{"compound": "La2YRh", "space_group": "Cmcm, #63", "method": "DFT (r2SCAN)", "magnetic moment per atom [μB/atom]": 0.12}
{"compound": "CoNi8", "space_group": "I4/mmm, #139", "method": "DFT (r2SCAN)", "magnetic moment per atom [μB/atom]": 0.84}
{"compound": "Ni4CoPdSe8", "space_group": "F-43m, #216", "method": "DFT (r2SCAN)", "magnetic moment per atom [μB/atom]": 0.02}
{"compound": "Mn2SiO5", "space_group": "Pnnm", "method": "r2SCAN+U", "magnetic moment per atom [μB/atom]": 0.00}
{"compound": "Fr2NiMnF6", "space_group": "R3m, #160", "method": "r2SCAN+U", "magnetic moment per atom [μB/atom]": 0.20}
{"compound": "EuVO4", "space_group": "I41/a", "method": "DFT (r2SCAN)", "magnetic moment per atom [μB/atom]": 1.00}
{"compound": "LaBi2O4Se", "space_group": "P4/mmm, #123", "method": "DFT (r2SCAN)", "magnetic moment per atom [μB/atom]": 0.12}
{"compound": "Mn2TiGa", "space_group": "Fm-3m", "method": "DFT (r2SCAN)", "magnetic moment per atom [μB/atom]": 1.20}
{"compound": "Tl2CeU2Se6", "space_group": "C2/m, #12", "method": "r2SCAN+rVV10", "magnetic moment per atom [μB/atom]": 0.55}
{"compound": "Cs2Gd2Se3S", "space_group": "P3m1, #156", "method": "r2SCAN+rVV10", "magnetic moment per atom [μB/atom]": 0.00}
{"compound": "Ni3FeSe4", "space_group": "P-43m, #215", "method": "DFT (r2SCAN)", "magnetic moment per atom [μB/atom]": 0.01}
{"compound": "Ag2NiTi2Se6", "space_group": "P-31m, #162", "method": "DFT (r2SCAN)", "magnetic moment per atom [μB/atom]": 0.00}